Task: estimate the r²SCAN+U result for Ba3CdPu2O9 (P321).
Answer: dNN(Pu–O) 2.08 angstrom, dNN(Cd–O) 2.29 angstrom and dNN(Ba–O) 2.75 angstrom

Task: estimate the r²SCAN+U result for Fe4Ti2O9 (P1).
Answer: dNN(Ti–O) 1.83 angstrom and dNN(Fe–O) 1.93 angstrom